First-principles data

Compound & System & Theory & Remark & Area share of the (100) faces [%] & Area share of the (110) faces [%] & Area share of the (210) faces [%] \\
\hline
Wulff shape of rock salt (Fm-3m) MgO & bare, built from the faces (100), (110), (210) & r2SCAN+rVV10 & not checked against measurements & 100 & 0.0 & 0.0 \\